Simulation summary

Crystal  Space group  Case  Theory  Remark  Result
GdMg2Ag  Fm-3m, no. 225  -  r²SCAN  -  bulk modulus 50 GPa
Sc2TiZn6  P6/mmm  -  r²SCAN  -  colour CIELAB (L*) 77; colour CIELAB (a*) 0.00; colour CIELAB (b*) 7; colour CIELAB (C*) 7
Zr6CrSi2  P-62m, no. 189  -  r²SCAN  -  computed band gap 0.00 eV
LiWPt6  P4/mmm  -  r²SCAN  -  field gradient Vzz (Li) 0.05 ×10²¹ V/m²; field gradient's asymmetry (Li) 0.00; quadrupole coupling size (Li) 0.051 MHz; highest NQR line (Li) 0.025 MHz; field gradient Vzz (W) 1.89 ×10²¹ V/m²; field gradient's asymmetry (W) 0.00
Ca2Pd3Sn2  R3m, no. 160  -  r²SCAN  -  mean Bader charge (Ca) 1.37 e; mean Bader charge (Pd) -0.86 e; mean Bader charge (Sn) -0.07 e
Cs2AgYBr6  Fm-3m, no. 225  -  r2SCAN+rVV10  -  bulk over shear modulus 2.53; longitudinal sound speed 3.06 km/s; transverse sound speed 1.56 km/s; mean sound speed 1.75 km/s; Debye temperature 159 K; minimum lattice thermal conductivity 0.32 W/(m K)
C20H24CuN18O8  P-1, no. 2  -  r2SCAN+rVV10  -  electron density of states mass 11 m_e; effective density of conduction states at 300 K 9.8e+20 per cm³; distance to the next conduction band of its spin 1.88 eV; distance to the conduction bottom of the other spin 1.90 eV; hole density of states mass 13 m_e; effective density of valence states at 300 K 1.1e+21 per cm³
Rh4GaSb  Cmcm, no. 63  -  r²SCAN  -  resistivity times mean free path along worst axis 28.8 ×10⁻¹⁶ Ω m²
CrVAsO6  P42nm, no. 102  -  r2SCAN+U  -  field gradient Vzz (Cr) 1.12 ×10²¹ V/m²; field gradient's asymmetry (Cr) 0.87; quadrupole coupling size (Cr) 4.07 MHz; highest NQR line (Cr) 2.28 MHz; field gradient Vzz (V) 9.48 ×10²¹ V/m²; field gradient's asymmetry (V) 0.10
Y5Ag4Au  P4/mmm  -  r²SCAN  -  mean Bader basin volume (Y) 16.9 Å³; mean Bader basin volume (Ag) 30.2 Å³; mean Bader basin volume (Au) 31.4 Å³
Nb5AlP2  I4/mcm, no. 140  -  r²SCAN  -  states at the Fermi level per eV per atom of its element (Nb 4d) 0.66; states at the Fermi level per eV per atom of its element (Al 3p) 0.081; states at the Fermi level per eV per atom of its element (P 3p) 0.097
Sr2ScIrO6  C2/m, no. 12  Ir-193 Moessbauer spectrometry  r²SCAN  -  isomer shift against Ir metal (Ir) -0.02 mm/s
BaAg3  Pnma, no. 62  -  r²SCAN  -  reflectance (450 nm) 56 %; reflectance (550 nm) 59 %; reflectance (633 nm) 61 %; reflectance (650 nm) 60 %
Pm2O3  Ia-3  -  HSE06  4f levels left out  computed band gap 5.19 eV
BaSc2Sn2O  P4/mmm, no. 123  -  r²SCAN  -  computed band gap with spin-orbit coupling 0.00 eV
Mg3IrAl3Si2  P-62m  -  r²SCAN  -  nearest neighbours (Al–Si) 2.57 Å; nearest neighbours (Ir–Al) 2.57 Å; nearest neighbours (Mg–Ir) 2.70 Å
Sr5BiNi2O10  I4/mmm, no. 139  -  r2SCAN+U  -  field gradient Vzz (Bi) -46.4 ×10²¹ V/m²; field gradient's asymmetry (Bi) 0.00; quadrupole coupling size (Bi) 473 MHz; highest NQR line (Bi) 78.9 MHz; field gradient Vzz (Ni) 2.93 ×10²¹ V/m²; field gradient's asymmetry (Ni) 0.00
Ca2Ir4GaSi3  P-4m2, no. 115  -  r²SCAN  -  electrons per atom (filled shells, Ir 5d) 8.2; band centre from the Fermi level (filled shells, Ir 5d) -3.33 eV; electrons per atom (filled shells, Ga 4s) 1.2; band centre from the Fermi level (filled shells, Ga 4s) -7.32 eV; electrons per atom (filled shells, Ga 4p) 2.2; band centre from the Fermi level (filled shells, Ga 4p) -4.21 eV
RbLi2P  Pmmn, no. 59  -  HSE06  -  computed least direct gap 1.51 eV; computed band gap with spin-orbit coupling 1.51 eV
V4GeC2  R-3m, no. 166  -  r²SCAN  -  volume 11.5 Å³/atom
WMn2Ni9  P4/mmm, no. 123  -  r²SCAN  -  magnetic moment 0.00 μB/atom
La12Cu10O31  C2  -  r²SCAN  -  nearest neighbours (Cu–O) 1.75 Å; nearest neighbours (La–O) 2.27 Å
K3BP2  C2/c, no. 15  -  HSE06  -  computed least direct gap 2.59 eV; computed band gap with spin-orbit coupling 2.41 eV
Hf2Pt2Sn  P4/mbm, no. 127  -  r²SCAN  -  formation energy -0.98 eV/atom